## gaseous AcOEt, name: ethyl acetate
ωB97M-V//ωB97X-D3(BJ) results
remark: the ion is at best metastable
O 2p share of the extra electron's orbital in the fragmented anion: 85 %
C 2p share of the extra electron's orbital in the fragmented anion: 10 %